{"formula": "HgRhS2O8", "sg": "P-1", "xc": "DFT-r2SCAN", "sizes of spin moments (with spin-orbit coupling, Hg) [μB]": 0.33}
{"formula": "CuSrSbS3", "sg": "Pbam", "xc": "DFT-r2SCAN", "band centre from the valence band top (filled shells, S 3p) [eV]": -3.21}
{"formula": "Ba3LuCrS6", "sg": "R-3c", "xc": "r2SCAN+rVV10", "electron mass (in the ab plane) [m_e]": 2.0, "electron mass (along c) [m_e]": 2.4}
{"formula": "sodium strontium cadmium fluoride NaSrCd2F8", "sg": "Pmmm", "xc": "DFT-r2SCAN", "plasma frequency [eV]": 0.94, "rms Fermi velocity [×10⁵ m/s]": 0.86, "resistivity times mean free path [×10⁻¹⁶ Ω m²]": 57.9, "lowest plasma frequency [eV]": 0.45, "highest plasma frequency [eV]": 1.16, "resistivity times mean free path along best axis [×10⁻¹⁶ Ω m²]": 41.9}
{"formula": "yttrium iron iridium boride Y2Fe3Ir2B4", "sg": "Fmmm", "xc": "r2SCAN with spin–orbit coupling", "magnetic anisotropy constant [MJ/m³]": 0.51, "magnetic anisotropy energy [meV per magnetic atom]": 0.44}
{"formula": "Ba-In-Ga compound Ba3InGa3", "sg": "C2/m", "xc": "DFT-r2SCAN", "volume [Å³ per atom]": 32.6}
{"formula": "Mg-Rh-Sn compound MgRhSn4", "sg": "I4/mcm", "xc": "DFT-r2SCAN", "remark": "metallic, and in good metals electrons carry most of the heat", "bulk over shear modulus": 2.88, "longitudinal sound speed [km/s]": 3.70, "transverse sound speed [km/s]": 1.80, "mean sound speed [km/s]": 2.02, "Debye temperature [K]": 214, "minimum lattice thermal conductivity [W/(m K)]": 0.51}
{"formula": "Sc-Cu compound ScCu4", "sg": "I4/m", "xc": "DFT-r2SCAN", "states at the Fermi level per eV per atom of its element (Sc 3d)": 0.64, "states at the Fermi level per eV per atom of its element (Cu 3d)": 0.064}
{"formula": "C6H8BKN4", "sg": "Cmc21", "xc": "r2SCAN+rVV10", "field gradient Vzz (K) [×10²¹ V/m²]": -2.11, "field gradient's asymmetry (K)": 0.34, "quadrupole coupling size (K) [MHz]": 3.08, "highest NQR line (K) [MHz]": 1.57, "field gradient Vzz (B) [×10²¹ V/m²]": -1.41, "field gradient's asymmetry (B)": 0.64}
{"formula": "cesium cerium selenide Cs2Ce2Se5", "sg": "Cmce", "xc": "r2SCAN+rVV10", "field gradient Vzz (Cs) [×10²¹ V/m²]": -8.94, "field gradient's asymmetry (Cs)": 0.48, "quadrupole coupling size (Cs) [MHz]": 0.741, "highest NQR line (Cs) [MHz]": 0.155}
{"formula": "Sc2MgGa3", "sg": "Fmmm", "xc": "DFT-r2SCAN", "plasma frequency [eV]": 3.47, "rms Fermi velocity [×10⁵ m/s]": 4.35, "resistivity times mean free path [×10⁻¹⁶ Ω m²]": 19.4, "lowest plasma frequency [eV]": 3.06, "highest plasma frequency [eV]": 3.79, "resistivity times mean free path along best axis [×10⁻¹⁶ Ω m²]": 16.5}
{"formula": "UTl2Br5Cl", "sg": "I4mm", "xc": "r2SCAN+rVV10", "electron mass (in the ab plane) [m_e]": 20, "electron mass (along c) [m_e]": 11}
{"formula": "Ba-Ga-Al compound BaGa3Al4", "sg": "P4/mmm", "xc": "DFT-r2SCAN", "bulk modulus [GPa]": 61}
{"formula": "Mn2Rb3I2Br5", "sg": "I4/mmm", "xc": "r2SCAN+U+rVV10", "distance to the next valence band of its spin [eV]": 0.00}
{"formula": "BaHf2N3", "sg": "Immm", "xc": "DFT-r2SCAN", "plasma frequency [eV]": 3.16, "rms Fermi velocity [×10⁵ m/s]": 4.73, "resistivity times mean free path [×10⁻¹⁶ Ω m²]": 24.4, "lowest plasma frequency [eV]": 2.67, "highest plasma frequency [eV]": 3.46, "resistivity times mean free path along best axis [×10⁻¹⁶ Ω m²]": 19.8}
{"formula": "mercury indium aluminum telluride HgInAlTe4", "sg": "I-4", "xc": "r2SCAN+rVV10", "electrons per atom (filled shells, Te 5s)": 1.8, "band centre from the valence band top (filled shells, Te 5s) [eV]": -10.80, "electrons per atom (filled shells, Te 5p)": 4.5, "band centre from the valence band top (filled shells, Te 5p) [eV]": -2.19}